Simulation summary

ordered CaS0.25Se0.75 (space group Cmmm)
functional: r2SCAN
longest distance from Ca to its first shell of neighbours: 2.973 Å